Computed values

LAK on r2SCAN geometries run on InGaZnO4 in the amorphous phase, O atom (neighbours Ga at 1.87 Å (which has 4 O), Zn at 1.90 Å (3 O), Zn at 1.99 Å (4 O), In at 2.36 Å (5 O); 2.94 Å from the defect) at an O vacancy (charge +2; the missing O was bonded to 1 Ga and 2 Zn; nearest metals Zn at 2.6 Å, Zn at 2.8 Å, Zn at 2.9 Å, Ga at 2.9 Å and Ga at 3.5 Å) (remark: such values missed their lab check; a learned potential made the glass) finished: ¹⁷O QCC (C_Q) = 2.20 MHz, quadrupolar asymmetry = 0.42